First-principles data

## ordered Ge0.25Si0.75 (#115)
r2SCAN results
energy of formation: 0.01 eV per atom